compound  space group  system  theory  remark  result
AuHf$_4$GeN$_2$  P$\bar{6}$m2  -  WC  -  electronic density of states near the Fermi level (within about 0.4 eV) 0.400 states/eV per atom
TaSn3S4Se4  Pm  Te substituting for Se (site 1 of 3), 1 in 8  rVV10  -  electronic density of states near the Fermi level (within about 0.4 eV) 0.278 states/eV per atom
Ni2TeSe3  R-3m  -  optPBE-vdW  -  electronic density of states near the Fermi level (within about 0.4 eV) 0.604 states/eV per atom
Ti$_3$C$_2$Si MAX phase  -  -  TM  -  electronic density of states near the Fermi level (within about 0.4 eV) 0.301 states/eV per atom
Au$_2$Bi$_3$ intermetallic  P6$_3$/mmc  indium replacing gold (In$_\text{Au}$), 1/12 substitution  DFT (LDA)  -  electronic density of states near the Fermi level (within about 0.4 eV) 0.376 states/eV per atom
L12 PdCu3  Pm-3m  As substituting for Cu, 8.33% As  r2SCAN+D3(BJ)  -  electronic density of states near the Fermi level (within about 0.4 eV) 0.256 states/eV per atom
A15 Cr3Rh  Pm-3n  Sc substituting for Cr, 1 in 24  DFT-PBEsol  doubtful  electronic density of states near the Fermi level (within about 0.4 eV) 1.404 states/eV per atom; spin polarisation in the vicinity of the Fermi level 1.45 %; net magnetic moment of the simulation cell (spin only) 1.773 Bohr magnetons; max. atomic spin moment m$_s$ 0.669 Bohr magnetons
CoPt$_2$Al$_4$ intermetallic  R$\bar{3}$m  neutral native aluminum interstitial (Al$_\text{i}$), 28-atom supercell  DFT-PBEsol  -  electronic density of states near the Fermi level (within about 0.4 eV) 0.340 states/eV per atom; spin polarisation in the vicinity of the Fermi level 0.82 %; net magnetic moment of the simulation cell (spin only) 0.532 Bohr magnetons; max. atomic spin moment m$_s$ 0.495 Bohr magnetons
Hf$_4$S$_5$Te$_3$  Pm  selenium replacing tellurium (Se$_\text{Te}$) (site 3 of 3), 1/6 substitution  HSEsol  doubtful  electronic density of states near the Fermi level (within about 0.4 eV) 0.079 states/eV per atom
rubidium arsenide Rb$_3$As$_2$  C2/c  neutral vacant rubidium site (Va$_\text{Rb}$) (14-fold site), 30-atom supercell  DFT-PBEsol  -  electronic density of states near the Fermi level (within about 0.4 eV) 0.868 states/eV per atom
gold indium antimonide Au$_4$In$_3$Sb  I4/mmm  aluminum replacing indium (Al$_\text{In}$) (site 1 of 2), 1/12 substitution  TM  doubtful  electronic density of states near the Fermi level (within about 0.4 eV) 0.345 states/eV per atom
Zr$_9$Mo$_3$PdRh$_5$ intermetallic  P$\bar{3}$1m  near configuration  DFT-r2SCAN  -  electronic density of states near the Fermi level (within about 0.4 eV) 0.579 states/eV per atom; defect pairing energy (negative when pairing is favourable) -0.009 eV
GeCr$_2$VSe$_6$  R3  aluminum replacing germanium (Al$_\text{Ge}$), 1/4 substitution  DFT-PBEsol  -  electronic density of states near the Fermi level (within about 0.4 eV) 0.430 states/eV per atom; spin polarisation in the vicinity of the Fermi level 68.93 %; net magnetic moment of the simulation cell (spin only) 29.14 Bohr magnetons; max. atomic spin moment m$_s$ 2.828 Bohr magnetons
WC-type tantalum mononitride  -  hydrogen replacing nitrogen (H$_\text{N}$), x_H = 5.56%  DFT-HSE06  -  electronic density of states near the Fermi level (within about 0.4 eV) 0.171 states/eV per atom
AlIn$_2$N$_2$As  P3m1  neutral vacant indium site (Va$_\text{In}$) (4-fold site), 24-atom supercell  DFT-PBEsol  -  electronic density of states near the Fermi level (within about 0.4 eV) 0.370 states/eV per atom
B11 TiAu  P4/nmm  Bi substituting for Au, 6.25% Bi  DFT-PBEsol  -  electronic density of states near the Fermi level (within about 0.4 eV) 0.602 states/eV per atom
Y$_3$Pt$_2$Ni intermetallic  P2$_1$/m  neutral vacant platinum site (Va$_\text{Pt}$) (next to 2 Ni and 7 Y), 24-atom supercell  DFT-r2SCAN  -  electronic density of states near the Fermi level (within about 0.4 eV) 0.657 states/eV per atom
Ca2Cu3NiAs4  P-4m2  neutral As vacancy (site 3 of 3), 30-atom cell  DFT (LDA)  -  electronic density of states near the Fermi level (within about 0.4 eV) 0.452 states/eV per atom
Li2CuAs  P-3m1  Zn substituting for Li, 1 in 36  DFT-HSE06  -  electronic density of states near the Fermi level (within about 0.4 eV) 0.048 states/eV per atom
CuAl2-type NiTa$_2$  I4/mcm  vanadium replacing nickel, 1/8 substitution  HISS  -  electronic density of states near the Fermi level (within about 0.4 eV) 0.643 states/eV per atom
Ta5WSn2  P-4m2  -  r2SCAN-L  -  electronic density of states near the Fermi level (within about 0.4 eV) 0.856 states/eV per atom; mixing enthalpy with respect to Pm$\bar{3}$n W$_3$Sn and Pm$\bar{3}$n Ta$_3$Sn -39.20 meV per atom
Cu$_2$Au$_2$NiCo$_3$N$_2$  Fmmm  -  DFT-PBEsol  -  electronic density of states near the Fermi level (within about 0.4 eV) 0.785 states/eV per atom; spin polarisation in the vicinity of the Fermi level -46.24 %; max. atomic spin moment m$_s$ 1.086 Bohr magnetons; mixing enthalpy with respect to P4/mmm Ni$_2$AuCuN and P4/mmm Co$_2$AuCuN 3.998 meV per atom
La2CoZnBi  P4/mmm  neutral H interstitial, 30-atom cell  DFT-r2SCAN  -  electronic density of states near the Fermi level (within about 0.4 eV) 0.345 states/eV per atom
Mg$_2$La$_3$Ag intermetallic  P4/mmm  zinc replacing silver (Zn$_\text{Ag}$), 1/4 substitution  DFT-HSE06  -  electronic density of states near the Fermi level (within about 0.4 eV) 0.864 states/eV per atom